Sc₃YIn₂Ga₃N₉ [P31m, trigonal] (-2% uniaxial strain along [1-100]) was studied in PET-MAD-S 1.6 (machine-learned potential), where its volume equals 11 Å³ per atom.